bare monoclinic HfO2(-111), As atom (bonded to 3 H, and to Hf of the surface) of intact adsorbed AsH3, coverage 0.76 per nm² by HSE06 ΔSCF on r2SCAN+rVV10 geometries (remark: not checked against measurements) → As 3d5/2 chemical shift referenced to the arsenic atom bonded to 3 H in the free AsH<sub>3</sub> molecule -0.34 eV
bare β-Ga2O3(010), As atom (in AsH2; bonded to 2 H, and to 2 Ga of the surface) of reacted AsH3 (split into AsH2 (on Ga) and H (on O)), coverage 0.73 per nm² by PBEsol ΔSCF on r2SCAN+rVV10 geometries (remark: not checked against measurements; the surface is metastable, as it has a lower form; other products may be lower) → As 3d5/2 chemical shift referenced to the arsenic atom bonded to 3 H in the free AsH<sub>3</sub> molecule -0.62 eV
bare anatase-phase TiO<sub>2</sub> (101) substrate, As atom (bonded to 3 H, and to Ti of the surface) of intact adsorbed AsH3, 0.86 nm⁻² coverage by HSE06 ΔSCF on r2SCAN+rVV10 geometries (remark: not checked against measurements) → As 3d5/2 chemical shift referenced to the arsenic atom bonded to 3 H in the free AsH<sub>3</sub> molecule -0.34 eV
bare In<sub>0.5</sub>Ga<sub>0.5</sub>As(110) surface, As atom (bonded to 3 H, and to Ga of the surface) of intact adsorbed AsH3, 0.69 nm⁻² coverage by HSE06 ΔSCF on r2SCAN+rVV10 geometries (remark: not checked against measurements; the alloy is an ordered stand-in) → As 3d5/2 chemical shift referenced to the arsenic atom bonded to 3 H in the free AsH<sub>3</sub> molecule -0.92 eV
bare GaN(10-10) surface, As atom (bonded to 3 H, and to Ga of the surface) of intact adsorbed AsH3, 1.01 nm⁻² coverage by r2SCAN ΔSCF on r2SCAN+rVV10 geometries (remark: not checked against measurements) → As 3d5/2 chemical shift referenced to the arsenic atom bonded to 3 H in the free AsH<sub>3</sub> molecule -0.38 eV, As 3d5/2 XPS shift due to initial-state effects, relative to As with 3 bonded H neighbors in AsH<sub>3</sub> vapor 1.71 eV, screening term in ΔE<sub>B</sub>(As 3d5/2) relative to As bound to 3 H in AsH<sub>3</sub>(g) -2.09 eV
pristine tantalum (110) substrate, As atom (bonded to 4 Ta of the surface) of reacted AsH3 (split into As (on Ta) and 3 × H (on Ta)), 0.81 nm⁻² coverage by RPBE ΔSCF on r2SCAN+rVV10 geometries (remark: not checked against measurements; other products may be lower) → XPS chemical shift of As 3d5/2 vs. As bonded to 3 H in AsH<sub>3</sub>(g) (adsorbate-free surface work function added) -4.42 eV